Mg$_2$Co$_3$Sn (space group R-3m, no. 166) / r2SCAN / field gradient Vzz (Mg): -0.41 ×10²¹ V/m² / field gradient's asymmetry (Mg): 0.00 / quadrupole coupling size (Mg): 1.98 MHz / highest NQR line (Mg): 0.595 MHz / field gradient Vzz (Co): -2.17 ×10²¹ V/m² / field gradient's asymmetry (Co): 0.23
KFe$_4$HC$_{13}$O$_{13}$ (space group Cc, no. 9) / r2SCAN+rVV10 / field gradient Vzz (K): -1.63 ×10²¹ V/m² / field gradient's asymmetry (K): 0.57 / quadrupole coupling size (K): 2.38 MHz / highest NQR line (K): 1.25 MHz / field gradient Vzz (H): -0.72 ×10²¹ V/m² / field gradient's asymmetry (H): 0.68
Pd$_4$Au$_5$Zn (space group P4/mmm, no. 123) / r2SCAN / field gradient Vzz (Zn): -0.82 ×10²¹ V/m² / field gradient's asymmetry (Zn): 0.00 / quadrupole coupling size (Zn): 2.42 MHz / highest NQR line (Zn): 0.727 MHz
SrPbU$_2$O$_8$ (space group R-3m, no. 166) / r2SCAN / field gradient Vzz (U): 16.7 ×10²¹ V/m² / field gradient's asymmetry (U): 0.00